Calculated properties

Zn4Si3GeN8 [P1] (at 6 GPa) was studied in DFT (PBEsol), where its calculated band-gap energy equals 3.24 eV.
Within r2SCAN+D3(BJ), BiSb3S2Te4 [R3m] is found to have a me* of 0.16 m₀.
Zr2TiSi6 [C222] was studied in PET-OMat-S (machine-learned potential), where its formation enthalpy equals -0.49 eV atom⁻¹.
AgAuSn₈ [C222] (biaxially strained by +1% in the (100) plane) was studied in BEEF-vdW (remark: doubtful: it relaxed to a cell whose proportions differ from the given one's by over 8%), where its volume per atom equals 27.7 Å3/atom.
Cd₂Ga₂O₅ [R3m] was studied in DFT (PBEsol), where its volume per atom equals 12.5 Å3/atom.
Within DFT (r2SCAN), SrLa2S2F4 [I4/mmm] is found to have a calculated band-gap energy of 2.23 eV.
Within DFT (r2SCAN), HfZrRuN₃ [P3m1] is found to have a (ρλ)_c of 10.76 10⁻¹⁶ Ω m².
V₆IrAl [Pm3̄] was studied in r2SCAN+SOC, where its volume per atom equals 13.5 Å3/atom.